Calculated properties

Formula & Symmetry & Case & Functional & Remark & Result \\
\hline
monoclinic Tl₂HfSe₃ & P2₁/m & vanadium on the Hf site & r²SCAN+rVV10 with HSE06 band edges & further charges may be stable & ε(-/2-) − Ev 0.43 eV; Ec − ε(-/2-) 0.59 eV \\
monoclinic Sr₄O(SeO₃)Se₂ & Pm & Hᵢ defect & hybrid DFT (HSE06) & - & ε(+/-) − Ev 2.37 eV; Ec − ε(+/-) 0.98 eV \\
trigonal AlSiO₃ & P3̄1m & V_O defect & hybrid DFT (HSE06) & - & ε(2+/+) − Ev 1.91 eV; Ec − ε(2+/+) 4.90 eV; ε(+/0) − Ev 2.18 eV; Ec − ε(+/0) 4.63 eV; ε(0/-) − Ev 5.88 eV; Ec − ε(0/-) 0.94 eV \\
breyite (CaSiO₃) & - & Hᵢ defect & DD-RSH-CAM & - & ε(+/-) − Ev 6.09 eV; Ec − ε(+/-) 2.78 eV \\
monoclinic Pb₂(SO₄)F₂ & C2/c & V_F defect & r²SCAN with HSE06 band edges & further charges may be stable & ε(+/-) − Ev 3.33 eV; Ec − ε(+/-) 1.73 eV \\
monoclinic HfO₂ & P2₁/c & Sc_Hf defect & hybrid DFT (HSE06) & - & ε(0/-) − Ev 0.56 eV; Ec − ε(0/-) 5.13 eV \\
A-type La₂O₃ & - & Nᵢ defect & r²SCAN with HSE06 band edges & further charges may be stable & ε(0/-) − Ev 2.46 eV; Ec − ε(0/-) 2.83 eV; ε(-/3-) − Ev 3.54 eV; Ec − ε(-/3-) 1.74 eV \\
β-NaFeO2-type MgSnN₂ & - & Al_Mg defect & r²SCAN with HSE06 band edges & - & ε(+/0) − Ev 2.24 eV; Ec − ε(+/0) 0.03 eV \\
orthorhombic BaY₂Te₄ & Pnma & Baᵢ defect & r²SCAN+rVV10 with HSE06 band edges & further charges may be stable & ε(2+/+) − Ev 1.30 eV; Ec − ε(2+/+) 0.11 eV; ε(+/0) − Ev 1.38 eV; Ec − ε(+/0) 0.03 eV \\
m-ZrO₂ & - & C_O defect, site multiplicity 4, Wyckoff letter e, coordinates 0.43 0.17 0.66 & r²SCAN with HSE06 band edges & further charges may be stable & ε(-/2-) − Ev 3.34 eV; Ec − ε(-/2-) 1.87 eV \\
rhombohedral BaZrO₃ & R3̄c & V_Zr defect & r²SCAN with HSE06 band edges & - & ε(+/0) − Ev 1.33 eV; Ec − ε(+/0) 3.37 eV; ε(0/4-) − Ev 1.40 eV; Ec − ε(0/4-) 3.30 eV \\
β-Ga2O3 & C2/m & S on O's site & PBE0 & S_O(+4) may not be converged; the host may rearrange around S_O(+4) & ε(4+/2+) − Ev 1.57 eV \\
rhombohedral ZnInAsTe & R3m & N_Te defect & r²SCAN+rVV10 with HSE06 band edges & - & ε(0/-) − Ev 0.04 eV; Ec − ε(0/-) 0.98 eV \\
tetragonal Zn₂OS & I4̄2d & Hᵢ defect & hybrid DFT (HSE06) & - & ε(+/0) − Ev 2.53 eV; Ec − ε(+/0) 0.03 eV \\
triclinic Bi₇Ta₃O₁₈ & P1 & Hᵢ defect & hybrid DFT (HSE06) & - & ε(+/-) − Ev 2.85 eV; Ec − ε(+/-) 0.81 eV \\
sulvanite Cu3NbS4 & P-43m & W on Nb's site & r²SCAN with HSE06 band edges & - & ε(+/0) − Ev 1.83 eV; Ec − ε(+/0) 0.80 eV; ε(0/-) − Ev 2.53 eV; Ec − ε(0/-) 0.10 eV \\
trigonal LiNbO₃ & - & Sn_Nb defect & hybrid DFT (HSE06) & further charges may be stable & ε(3+/-) − Ev 1.17 eV; Ec − ε(3+/-) 3.96 eV \\
Ba3MgTa2O9 & P-3m1 & N on O's site, site 3e at 0.5 0 0 & r²SCAN with HSE06 band edges & - & ε(0/-) − Ev 1.87 eV; Ec − ε(0/-) 2.99 eV \\
M-TbTaO₄ & - & V_O defect, 8f lattice site located at 0.24, 0.47, 0.21 & r²SCAN with HSE06 band edges & 4f levels left out & ε(-/2-) − Ev 5.60 eV; Ec − ε(-/2-) 0.11 eV \\
tetragonal MgBeSe₂ & I4̄2d & Mgᵢ defect & hybrid DFT (HSE06) & further charges may be stable & ε(2+/+) − Ev 2.98 eV; Ec − ε(2+/+) 0.67 eV \\
tetragonal Sr₂CaBN₃ & P4/mmm & Li_Sr defect & r²SCAN with HSE06 band edges & further charges may be stable & ε(0/-) − Ev 0.26 eV; Ec − ε(0/-) 1.44 eV \\
cubic NaBa₄Sb₃O₁₂ & Im3̄m & K_Ba defect & r²SCAN with HSE06 band edges & further charges may be stable & ε(0/-) − Ev 0.70 eV; Ec − ε(0/-) 2.88 eV \\
Ca2V2O7 & C2/m & Li on Ca's site & DD-RSH-CAM & - & ε(0/-) − Ev 2.20 eV; Ec − ε(0/-) 4.54 eV \\
hexagonal CaCuSb & P6₃/mmc & V_Ca defect & hybrid DFT (HSE06) & - & ε(0/-) − Ev 0.00 eV; Ec − ε(0/-) 0.29 eV; ε(-/2-) − Ev 0.02 eV; Ec − ε(-/2-) 0.27 eV \\